Compound & Symmetry & Method & Volume per atom [Å³ per atom] \\
\hline
Li5CuTe3 & Imm2 & DFT-r2SCAN & 21.9 \\
K2Tl2Al3F13 & P2/m & r2SCAN+rVV10 & 14.0 \\